Computed values

Task: estimate the r2SCAN+rVV10 result for the reaction Ru(cymene)(chd) → C16H21Ru* + H* (by C-H scission; Ru(cymene)(chd) = (1,3-cyclohexadiene)(p-cymene)ruthenium) at a full inhibitor layer of (dimethylamino)trimethylsilane (bound by SiMe3(NMe2) → SiC5H14N* + ½ H2; 1.9 per nm²) on clean ruthenium (0001) surface (1.57 nm² cell) (remark: not checked against measurements; the inhibitors move aside, over an unknown barrier).
Answer: ΔE‡ relative to the separated reactants 0.76 eV, transition-state energy relative to the adsorbed state 1.34 eV, inhibitor-induced shift in transition-state energy (inhibited minus uninhibited surface, each at its best site) 3.13 eV and reaction energy before product desorption, relative to the separated reactants 0.50 eV